Simulation summary

Crystal & Symmetry & Method & Remark & net magnetization [μ_B/atom] \\
\hline
Sr7Ni2O12 & R32 & hybrid DFT (HSE06) & - & 0.10 \\
RbNaY$_{2}$O$_{4}$ & P2/m, monoclinic & DFT (r2SCAN) & - & 0.00 \\
Ru2VGe & Fm-3m & DFT-PBE & - & 0.25 \\
Bi$_{2}$O$_{2}$(SeO$_{3}$) & Cm, monoclinic & r²SCAN+rVV10 & - & 0.00 \\
Na3GdBr6 & R-3 & DFT (r2SCAN) & the magnetic order is undecided & 0.70 \\
Sr$_{2}$CoO$_{3}$F & P4/nmm, tetragonal & DFT (r2SCAN) & - & 0.00 \\
Li$_{3}$MnFe$_{3}$O$_{8}$ & R-3m, rhombohedral & r²SCAN+U & - & 0.00 \\
CaZn & Pnma, orthorhombic & r²SCAN+rVV10 & - & 0.00 \\
NaOs2O6 & P21/m & DFT (r2SCAN) & the magnetic order is undecided & 0.00 \\
rhenium tetrafluoride & Cmce, orthorhombic & DFT (r2SCAN) & - & 0.00 \\
strontium stannate & R-3, rhombohedral & r²SCANh & - & 0.00 \\
SrMgGeF$_{6}$ & Pmn2$_{1}$, orthorhombic & r²SCAN+rVV10 & - & 0.00 \\
Cs$_{3}$CoO$_{3}$(O$_{2}$) & Ima2, orthorhombic & r²SCAN+U & - & 0.00 \\
GdRh$_{2}$Si$_{2}$ & I4/mmm, tetragonal & DFT (r2SCAN) & - & 0.00 \\
TaNb$_{2}$Os$_{4}$Ir & Cmmm, orthorhombic & DFT (r2SCAN) & - & 0.00 \\
SrGa$_{2}$GeSe$_{6}$ & P1, triclinic & HSEsol & - & 0.00 \\